Simulation summary

compound; case; theory; remark; initial-state O 1s binding energy relative to the average for oxygen in the defect-free film [eV]; initial-state chemical shift of the O 1s XPS binding energy from the same atom's defect-free value [eV]
reduced-density amorphous InGaZnO₄ (ρ = 4.75 g cm⁻³); "O atom (bonded to 2 Ga; to 2 Ga and 1 Zn without the defect; 3.88 Å from the defect) at interstitial H (charge +1; as a hydroxyl; nearest metals Ga at 2.3 Å, Ga at 2.6 Å, In at 2.7 Å, Ga at 2.9 Å and Ga at 3.1 Å)"; r²SCAN; "not checked against measurements; a learned potential made the glass; includes a lasting rearrangement of the glass; without the cell's charged background, about 0.2 eV higher per unit of positive charge; with the core hole its sign may differ"; -0.88; -0.20